Simulation summary

rocksalt HfC (Fm-3m, #225) was studied in WC+SOC, where its DOS within ~0.2 eV of E_F equals 0.136 states/eV per atom.
In2O2Te (I4/mmm) (on the lattice of Bi2O2Te) was studied in PBE, where its DOS within ~0.2 eV of E_F equals 0.464 states/eV per atom.
Within LDA, Sr2HfSnO6 (I4/m) (-1% uniaxial strain along [110]) is found to have a lowest q = 0 optical phonon frequency ν_opt (minus sign if imaginary) of -72.41 cm⁻¹.
Within MACE-MPA-0 (machine-learned potential), NaLiTi2O4 (C2/m) (+2% biaxial strain in the (001) plane) is found to have an E_strain of 6.496 meV per atom and an average in-plane stress (tensile positive) of 4.877 GPa.
rhombohedral Sb2MnFeO6 (R3, #146) was studied in PBE (remark: not the ground state), where its net spin moment equals 0.71 μ_B/atom.
Within PBE, merenskyite (PdTe2) (+3.6% biaxial strain parallel to (0001), zero out-of-plane strain) (remark: without LO-TO splitting) is found to have a highest phonon wavenumber at q = 0 (without LO–TO splitting) of 160 cm⁻¹.
Within PBE+D3(BJ), W4S3Se5 (P3m1) is found to have a ΔH_f of -0.71 eV per atom.
tetragonal ZrSiO4 (P-4m2, #115) was studied in HSE06, where its calculated minimum direct energy gap equals 3.947 eV.
tetragonal Cr3Ba4O10 (I4/mmm, #139) was studied in PBE+U, where its V/N equals 13.8 Å³/atom.
Within HSE06@PBE, WMoTe4 (P-6m2) is found to have a calculated E_g of 1.11 eV.
Within WC, ZrGa (Pnma) is found to have a DOS within ~0.2 eV of E_F of 0.559 states/eV per atom.
orthorhombic BiSbTe3 (Immm, #71) was studied in r2SCAN, where its DOS within ~0.2 eV of E_F equals 0.604 states/eV per atom.